r2SCAN+rVV10 run on ordered Sn₀.₅Si₀.₅F₃ (space group R-3) finished: compression modulus = 31 GPa
r2SCAN+rVV10 run on Rb₃Ta₃W₁₃S₃₂ (space group P-6m2) finished: G = 24 GPa, Young modulus = 59 GPa
r²SCAN run on Pb₁₀Ir₆O₂₇ (space group R3m), (11-20) facet finished: surface energy γ = 0.86 J/m^2
r²SCAN run on FeCoPt7 (space group P312), (0001) surface finished: WF = 5.26 eV
r²SCAN run on Li₄SrO (space group Pmmm), (210) facet finished: surface energy γ = 0.45 J/m^2
HSEsol run on Ag₈In₈SbTe₇S₇At (space group P1) finished: formation energy ΔE_cp relative to the most competing phases = 58 meV atom⁻¹
r²SCAN run on Sc₂Ni₆B (space group Fm-3m) finished: density = 7.10 g cm⁻³, formation energy ΔE_cp relative to the most competing phases = -14 meV atom⁻¹, atomization energy per atom = 5.15 eV atom⁻¹, D(E_F) = 0.52 per eV per atom
r²SCAN run on RbV₄O₁₀ (space group C2/m) finished: average volume per atom = 13.7 Å^3/atom